Computed values

RhPt2Ni2Al5 (P4/mmm), (110) surface, 8.3 Å film
functional: r2SCAN meta-GGA
mean distance to the nearest neighbour: 2.495 Å
distance between the film's outermost nuclei: 6.471 Å
shortest distance between two atoms: 2.378 Å

fluorite-type PtSn2
functional: r2SCAN+rVV10+SOC
density of states within about 0.4 eV of the Fermi level: 0.323 states/eV per atom

(110) TiNi4Al5 surface (P4/mmm, No. 123), 4.0 Å thick
functional: r2SCAN meta-GGA
calculated band gap: 0.0 eV

V3GaN (Cmcm), neutral Ga-on-V antisite (site 2 of 2), 30-atom cell, from the pure elements
functional: r2SCAN meta-GGA
defect formation energy: 2.2 eV

Ca4MnHgO6 (C2/m)
functional: r2SCAN+rVV10
net moment: 0.4 μB per atom

Ca2Au6Sb, (10-10) film, about 11 Å thick (on the ordered crystal's own axes)
functional: r2SCAN meta-GGA
work function: 3.9 eV

InGa4PAs4 (R3m, No. 160)
functional: r2SCAN+D3(BJ)-ATM
remark: doubtful: it includes the strain energy of another functional's geometry
energy of formation: -0.4 eV per atom

ordered HgSe0.5S0.5 (P2_1/m, No. 11)
functional: rev-vdW-DF2
mean electron mass: 0.30 electron masses

ordered Hf0.75Ti0.25Se2 (P2/m, No. 10), freestanding sheet, 2-layer
functional: r2SCAN+D3(BJ)
calculated band gap: 0.4 eV

Pb4CdS3Se2 (R3m, No. 160)
functional: DFT (PBEsol)
volume: 25 Å³ per atom

Ta2O5 (C2/m)
functional: HSE06+BSE
binding energy of the lowest direct exciton: 0.773 eV
energy of the lowest bright exciton: 4.105 eV
refractive index at 589 nm with excitons: 2.070
experiment: Ta2O5 (phase not stated): refractive index 2.28 (at 400 nm)

(11-20) BaMgBiH surface (P3m1, No. 156), 7.2 Å thick
functional: HISS
calculated smallest direct gap: 2.073 eV

LaLuO3 (lanthanum lutetium oxide) (P3m1, No. 156), (11-20) slab, 3.7 Å thick
functional: SevenNet-0 (machine-learned potential)
surface energy: 0.9 J/m²

KCu2BiCl6 (R-3, No. 148), neutral bismuth-site vacancy, 40-atom supercell, referenced to the pure elements
functional: r2SCAN meta-GGA
defect formation energy: 1.6 eV

(110) RuIr4Co3 surface (P4/mmm, No. 123), 7.5 Å thick
functional: PET-OMat-S (machine-learned potential)
surface energy: 2.8 J/m²

Be3Zn3SeTe5 (P3m1, No. 156), bismuth substituting for tellurium (site 5 of 5), sublattice concentration 1/15
functional: HSE06 hybrid DFT
remark: doubtful: it includes the strain energy of another functional's geometry
substitution energy: 2.1 eV

RuCo2Cu4Au2 (Immm, No. 71)
functional: r2SCAN meta-GGA
energy of formation: 0.2 eV per atom

PtTe (P63/mmc), Sb substituting for Pt, 1 in 16
functional: MACE-MPA-0 (machine-learned potential)
substitution energy: 1.1 eV

CdZn2S3 (Imm2, No. 44), gallium substituting for cadmium, sublattice concentration 1/5
functional: DFT-LDA
remark: doubtful: it includes the strain energy of another functional's geometry
substitution energy: 1.1 eV

GaAlPSb (Cm, No. 8)
functional: DFT (PBEsol)
shear modulus (Hill average): 36.18 GPa
Young's modulus (Hill average): 91.80 GPa
Poisson's ratio (Hill average): 0.269
Vickers hardness (empirical estimate): 5.462 GPa
longitudinal speed of sound in a polycrystal: 5.175 km/s

MnFe2PdNi2 (P4/mmm), (110) surface, 5.5 Å film
functional: SevenNet-0 (machine-learned potential)
surface energy: 1.6 J/m²

RbNaCdO2 (C2/c), (001) surface, 7.2 Å film
functional: HSE12s
calculated smallest direct gap: 2.701 eV

GeSbTe3 (R3m, No. 160), freestanding sheet, 3-layer
functional: r2SCAN meta-GGA
density of states within about 0.2 eV of the Fermi level: 0.452 states/eV per atom

Hf4SSe3Te4 (Pm, No. 6), neutral selenium-site vacancy (site 2 of 3), cell size N_atoms = 24
functional: rVV10
mean outward shift of the defect site's first shell of neighbours: 0.038 Å
largest shift of a host atom: 0.074 Å

Ta3Ru4Cu (Pmmm, No. 47), neutral ruthenium-site vacancy (next to 2 Cu, 6 Ru and 6 Ta), 32-atom supercell, referenced to the pure elements
functional: r2SCAN+D3(BJ)-ATM
remark: doubtful: it includes the strain energy of another functional's geometry
defect formation energy: 2.4 eV

Pd6AuIn5 (Immm, No. 71)
functional: DFT (PBEsol)
lowest optical phonon at the zone centre (negative if imaginary): 14.54 cm⁻¹

NbPd6Sn (P4/mmm, No. 123), neutral niobium-site vacancy, 32-atom supercell, referenced to the pure elements
functional: r2SCAN meta-GGA
defect formation energy: 1.6 eV

HgZn2Te3 (Cm, No. 8), neutral tellurium-on-mercury antisite, cell size N_atoms = 30
functional: r2SCAN meta-GGA
mean outward shift of the defect site's first shell of neighbours: 0.169 Å
largest shift of a host atom: 0.302 Å

BeO (F-43m), N substituting for O, 1 in 27
functional: PBEsol+SOC
net spin moment of the cell: 0.999 μB
largest spin moment on one atom: 0.428 μB
largest orbital moment on one atom, in size: 0.008 μB

TaC (tantalum carbide) (I4/mmm, No. 139), neutral tantalum-site vacancy, in-plane strain: -1.6% biaxial, plane: (001), cell size: 32 atoms, μ_C at the C-rich limit
functional: PET-MAD-S 1.6 (machine-learned potential)
defect formation energy: 2.3 eV

TaMo3 (P-1, No. 2), tungsten substituting for molybdenum (site 3 of 4), sublattice concentration 1/24
functional: SG4
density of states within about 0.4 eV of the Fermi level: 0.493 states/eV per atom

LaScI2Br2 (Pm, No. 6)
functional: HSE06+D3(BJ)
volume: 32 Å³ per atom